indium monoxide (InO) (I4/mmm) by HSE06 => formation energy per atom -1.4 eV/atom
Sc4CS3 (R-3m) by r²SCAN => formation energy per atom -1.8 eV/atom